formula & case & method & F-H distance (new bond in the second product) [Å] & F-H Mayer bond order (new bond in the second product) & Hirshfeld charge on the F in the second product [e] \\
\hline
the gas-phase abstraction Ni(tmeda)Cl2 + F → Ni(CH3N(CH3)CH2CHN(CH3)CH3)Cl2 + HF & tmeda: tetramethylethylenediamine & ωB97X-D3(BJ) & 0.93 & 0.97 & -0.22 \\